Computed values

wurtzite AlN (P63mc), Be on Al's site next to Be on Al's site, charge -1, spin 1/2, about Cs symmetry, nucleus: Al with 4 N at 1.87 to 1.91 Å, 1.88 Å from the atom with the most spin, mean of 2 alike by DD-PBE0 on HSE06 geometries -> ²⁷Al quadrupolar coupling constant 4.34 MHz, local spin population from Voronoi analysis 0.001 electrons
theta-aluminum(III) oxide, pair made of fluorine substituting for oxygen and fluorine substituting for oxygen (FO–FO), charge +1, spin 1/2, on the O site with 3 Al at a mean 1.83 Å and the O site with 3 Al at a mean 1.79 Å, about C1 symmetry, nucleus: Al with 2 O at 1.76 to 1.77 Å and 2 F at 1.85 to 1.90 Å, with the most spin by HSE (remark: this charge is never the stable one) -> ²⁷Al quadrupolar coupling constant 18.2 MHz, asymmetry parameter η 0.55, local spin population from Voronoi analysis 0.328 electrons, net s-electron spin within the atom's projector augmented-wave sphere 0.081 electrons, integrated p spin density inside the atomic PAW sphere 0.069 electrons, integrated d spin density inside the atomic PAW sphere 0.016 electrons
alpha-quartz germanium(IV) oxide, aluminum substituting for germanium (AlGe), charge +1, spin 1, about C2 symmetry, nucleus: Al with 4 O at 1.68 to 1.84 Å, part of the defect, 1.84 Å from the atom with the most spin by DD-PBE0 on HSE06 geometries -> ²⁷Al quadrupolar coupling constant -19.4 MHz, local spin population from Voronoi analysis -0.015 electrons
4H-carborundum, pair made of a silicon-on-carbon antisite defect and aluminum substituting for silicon (SiC–AlSi), 4H polytype, charge 0, spin 1/2, on the quasi-cubic site of C and the quasi-cubic site of Si, about C3v symmetry, nucleus: Al with 3 C at 1.93 Å and 1 Si at 2.36 Å, part of the defect, 2.36 Å from the atom with the most spin by HSE -> ²⁷Al quadrupolar coupling constant 19.4 MHz, asymmetry parameter η 0.00, local spin population from Voronoi analysis 0.123 electrons, net s-electron spin within the atom's projector augmented-wave sphere -0.001 electrons, integrated p spin density inside the atomic PAW sphere 0.041 electrons, integrated d spin density inside the atomic PAW sphere 0.022 electrons
magnesium monoxide (MgO), pair made of titanium substituting for magnesium and aluminum substituting for magnesium (TiMg–AlMg), charge 0, spin 3/2, about C2v symmetry, nucleus: Al with 6 O at 1.91 to 1.99 Å, part of the defect, 3.0 Å from the atom with the most spin by r2SCAN on HSE06 geometries -> ²⁷Al quadrupolar coupling constant 2.41 MHz, local spin population from Voronoi analysis 0.013 electrons
monoclinic hafnium(IV) oxide, pair made of zirconium substituting for hafnium and aluminum substituting for hafnium (ZrHf–AlHf), charge 0, spin 1/2, about C1 symmetry, nucleus: Al with 6 O at 1.85 to 2.12 Å, part of the defect, 2.12 Å from the atom with the most spin by HSE (remark: a lower, rearranged state exists) -> ²⁷Al quadrupolar coupling constant 6.55 MHz, asymmetry parameter η 0.46, local spin population from Voronoi analysis -0.007 electrons, net s-electron spin within the atom's projector augmented-wave sphere -0.002 electrons, integrated p spin density inside the atomic PAW sphere -0.003 electrons, integrated d spin density inside the atomic PAW sphere -0.001 electrons
ordered Hf0.5Zr0.5O2 (Pc), pair made of nitrogen substituting for oxygen and aluminum substituting for hafnium (NO–AlHf), polar orthorhombic phase, Hf and Zr in alternate (001) planes, charge +3, spin 1/2, on the O site with 2 Hf and 1 Zr at a mean 2.11 Å, about C1 symmetry, nucleus: Al with 4 O at 1.79 to 1.89 Å, 1 N at 1.94 Å, 1 Hf at 2.91 Å and 1 Zr at 2.93 Å, part of the defect, 1.94 Å from the atom with the most spin by DD-PBE0 on HSE06 geometries -> ²⁷Al quadrupolar coupling constant 12.9 MHz, local spin population from Voronoi analysis 0.017 electrons
hexagonal boron nitride, pair made of a boron-on-nitrogen antisite defect and aluminum substituting for boron (BN–AlB), at the measured lattice, charge +3, spin 1/2, about Cs symmetry, nucleus: Al with 3 N at 1.98 to 1.99 Å and 1 B at 2.13 Å, part of the defect, 2.13 Å from the atom with the most spin by r2SCAN on HSE06 geometries -> ²⁷Al quadrupolar coupling constant 10.3 MHz, local spin population from Voronoi analysis 0.111 electrons
disilicon dinitride oxide (Si2N2O) (Cmc21), pair made of phosphorus substituting for silicon and aluminum substituting for silicon (PSi–AlSi), charge +1, spin 1/2, about C1 symmetry, nucleus: Al with 1 O at 1.74 Å and 3 N at 1.79 to 1.92 Å, part of the defect, 1.92 Å from the atom with the most spin by HSE -> ²⁷Al quadrupolar coupling constant 10.8 MHz, asymmetry parameter η 0.89, local spin population from Voronoi analysis -0.004 electrons, net s-electron spin within the atom's projector augmented-wave sphere -0.003 electrons, integrated p spin density inside the atomic PAW sphere -0.006 electrons, integrated d spin density inside the atomic PAW sphere 0.001 electrons